Computed values

Compound, Case, Functional, Remark, "Bader charge of Hf (with the core hole, counting its charge) [e]"
"fluorinated monoclinic HfO2(-111), with 18.3 F per nm²", "surface Hf atom (bonded to 5 F and 2 O, and to O of the adsorbate; 1.0 Å below the adsorbate-free surface's top heavy atom) beside intact adsorbed SiMe3(OMe), coverage 0.76 per nm²", r2SCAN on r2SCAN+rVV10 geometries, "the surface is metastable, as it has a lower form; a bond of the surface opens; less sure, as electrons probably drifted into a level that the hole pulls down", 2.96